Calculated properties

Calculations on a sheet of HfSn2S5Se (-0.75% biaxial strain in its plane) with SCAN yield a calculated VBM–CBM gap of 1.02 eV.